Computed values

formula	space group	case	functional	remark	energy relative to the I-42d ordering [meV/atom]
Hf2Pt2GaBi	Pmn21	-	WC	doubtful: it includes the strain energy of another functional's geometry	3.699
CdSnAs2	Pmm2	-	PBEsol	-	20.99
ordered Mg0.5Hg0.5Te	Pmn21	-	LDA	-	-4.205
AgAlSe2	Amm2	-	r²SCAN+D3(BJ)	doubtful: it includes the strain energy of another functional's geometry	157.2
CuInS2	Fdd2	I-4 order	MACE-MPA-0 (machine-learned potential)	-	0.000
LiGaS2	Amm2	-	PBEsol	-	130.7
BeSiSb2	Pmm2	-	TM	-	5.798
CdSnSb2	Pmn21	-	PET-OMat-S (machine-learned potential)	-	28.69
ordered Cd0.5Zn0.5Te	Pmm2	-	r2SCAN	-	8.384
ZnGeP2	Pmn21	-	PBEsol	-	60.92
ZnGeAs2	Ama2	-	LDA	doubtful: it includes the strain energy of another functional's geometry	32.69
ordered Mg0.5Zn0.5Se	Pmm2	-	r2SCAN	-	4.337
AgGaSe2	Pmn21	-	HSE06	doubtful: it includes the strain energy of another functional's geometry	93.97
AgAlS2	P-4m2	-	r2SCAN	doubtful: it includes the strain energy of another functional's geometry	36.49
LiAlSe2	Aem2	-	WC	doubtful: it includes the strain energy of another functional's geometry	53.05
ordered MgS0.5Te0.5	P1	-	PBEsol	-	18.18